Within PBE, the (001) facet of Na3AsS4 (sodium tetrathioarsenate) (P-42_1c, No. 114) (7.2 Å thick layer) is found to have an E_surf of 0.2 J m⁻². Neutral sulfur on the selenium site in SnPbSSe (R3m, No. 160) (pure-element reservoirs, 28-atom supercell) was studied in PBEsol, where its ΔEf equals 0.0 eV. Within r²SCAN, a nitrogen-on-oxygen substitution (site 10 of 10) in VTa3O10 (Pm, No. 6) (5% N-doped) is found to have a total magnetic moment per cell of 1 μ_B and a maximum spin magnetic moment on a single atom of 0.614 μ_B. the ZnCuO2 (110) surface (Pmma, No. 51) (7.9 Å thick layer) was studied in PBEsol, where its EA equals 4.7 eV. Si5C3 (P-43m) was studied in PBE, where its formation energy per atom equals 0.2 eV atom⁻¹. Within PBE+D3(BJ), an ultrathin sheet of GaTe (gallium(II) telluride) (R3m, No. 160) (2-layer stack) (remark: doubtful) is found to have an EA of 4.0 eV. A neutral missing oxygen atom (site 3 of 3) in Ta2O5 (tantalum(V) oxide) (Cmmm, No. 65) (28 atoms per supercell) was studied in HSE06@PBE, where its calculated largest energy gap near the Fermi level equals 2.078 eV and its calculated ε(lowest unoccupied) − ε(highest occupied) equals 2.078 eV. Measurements on undoped Ta2O5 (phase not stated) find a band gap of 3.9 eV. A slab model of the (10-10) surface of Zn3Cd2MgO6 (film thickness ca. 10 Å, Miller–Bravais indices {11-20} in the hexagonal parent, Cu substitution at the outermost Cd positions) was studied in PBE, where its valence band maximum below the vacuum level equals 5.8 eV.